In at the fcc Rh Σ5 (210)[001] symmetric tilt GB, one solute atom per 0.81 nm²; r2SCAN meta-GGA (remark: this method missed its lab check); segregation energy from a substitutional site in bulk Rh (negative if bound) (most stable site) -0.76 eV
Co-segregated Rh(111)/TiN(001) coincidence interface, one solute atom per 1.00 nm², matched at 16:11 surface cells, rotated by 4.3°, TiN strained by 2.4% and -0.8%; GGA-PBEsol (remark: not checked against measurements; an idealized interface, with no sites tried inside the TiN); segregation energy from a substitutional site in bulk Rh (negative if bound) (most stable site) -0.16 eV
Mo at the Rh(111)/bcc Ta(110) coincidence interface, one solute atom per 0.75 nm², matched at 6:5 surface cells, rotated by 19.5°, Ta strained by -0.4% and -2.4%; GGA-PBEsol (remark: not checked against measurements; an idealized interface, with no sites tried inside the Ta); segregation energy from a substitutional site in bulk Rh (negative if bound) (most stable site) 0.08 eV
W at the coincidence interface of Rh(111) with N-terminated wurtzite AlN(000-1), substituting on the most compressed Rh site, one solute atom per 0.75 nm², matched at 4:3 surface cells, rotated by 30°, AlN strained by -0.1% and -0.1%; r2SCAN meta-GGA (remark: not checked against measurements; an idealized interface, with no sites tried inside the AlN); segregation energy from a substitutional site in bulk Rh (negative if bound) 0.16 eV